Calculated properties

[optB88-vdW] HfTiPt2Se6Te2 (P1, #1) (remark: doubtful: it includes the strain energy of another functional's geometry): energy of mixing ΔE_mix (reference states: TiPtSe3Te and HfPtSe3Te, both in space group Cm) = 1.340 meV/atom